CCSD(T)//ωB97X-D3(BJ) gives cleavage of the RuCl(OH)–Cl bond in gas-phase RuCl2(OH) (remark: not checked against measurements; a ground state's spin is unsure) a bond dissociation energy at 0 K of 2.58 eV. B2GP-PLYP-D3(BJ)//ωB97X-D3(BJ) predicts that the gas-phase dissociation CH2OMe → OCH3 + CH2 (parent molecule: methoxymethyl radical) (remark: not checked against measurements) has a bond dissociation energy at 0 K of 4.12 eV. ωB97M-V//ωB97X-D3(BJ) gives the gas-phase dissociation InH(NEtMe) → InH + NEtMe (remark: not checked against measurements) a bond dissociation energy at 0 K of 1.04 eV. PBE0-D3(BJ)//ωB97X-D3(BJ) gives cleavage of the MoOFCl–O bond in gas-phase MoO2FCl (remark: not checked against measurements) a bond dissociation energy at 0 K of 5.98 eV. r2SCAN-D4//ωB97X-D3(BJ) gives the gas-phase dissociation Ru(EtCp)Me(CO) → Ru(EtCp)Me + CO (remark: not checked against measurements) a bond dissociation energy at 0 K of 2.30 eV. r2SCAN-D4//ωB97X-D3(BJ) gives the gas-phase dissociation Ta(SiMe3)F4 → TaF4 + SiMe3 (remark: not checked against measurements) a bond dissociation energy at 0 K of 2.41 eV. PBE0-D3(BJ)//ωB97X-D3(BJ) gives the gas-phase dissociation GaMe2(OPh) → GaMe(OPh) + CH3 (remark: not checked against measurements) a bond dissociation energy at 0 K of 3.12 eV. ωB97M-V//ωB97X-D3(BJ) predicts that the gas-phase dissociation Li(MeCp) → Li + MeCp (remark: not checked against measurements) has a bond dissociation energy at 0 K of 3.53 eV. PBE0-D3(BJ)//ωB97X-D3(BJ) gives the gas-phase dissociation WO2(OMe)2 → WO2(OMe) + OCH3 (remark: not checked against measurements) a bond dissociation energy at 0 K of 4.48 eV. r2SCAN-D4//ωB97X-D3(BJ) gives the gas-phase dissociation Si(iBu)Cl3 → Si(iBu)Cl2 + Cl (remark: not checked against measurements) a bond dissociation energy at 0 K of 4.64 eV. B2GP-PLYP-D3(BJ)//ωB97X-D3(BJ) predicts that cleavage of the Ti(OH)–F bond in gas-phase TiF(OH) (remark: not checked against measurements; a ground state's spin is unsure) has a bond dissociation energy at 0 K of 6.66 eV. r2SCAN-D4//ωB97X-D3(BJ) gives the gas-phase dissociation dmap → (CH3)2NCH2CHO + CH3 (parent molecule: 1-dimethylamino-2-propoxyl radical) (remark: not checked against measurements) a bond dissociation energy at 0 K of 0.63 eV. ωB97M-V//ωB97X-D3(BJ) gives the gas-phase dissociation ZrCl(NH2)3 → Zr(NH2)3 + Cl (remark: not checked against measurements) a bond dissociation energy at 0 K of 5.25 eV. B2GP-PLYP-D3(BJ)//ωB97X-D3(BJ) predicts that the gas-phase dissociation SiHBrI → SiBrI + H (remark: not checked against measurements) has a bond dissociation energy at 0 K of 2.05 eV. PBE0-D3(BJ)//ωB97X-D3(BJ) gives the gas-phase dissociation TiCl2(OMe)2 → TiCl2(OMe) + OCH3 (remark: not checked against measurements) a bond dissociation energy at 0 K of 3.83 eV. PBE0-D3(BJ)//ωB97X-D3(BJ) gives cleavage of the ClF4–F bond in gas-phase ClF5 (remark: not checked against measurements) a bond dissociation energy at 0 K of 1.62 eV.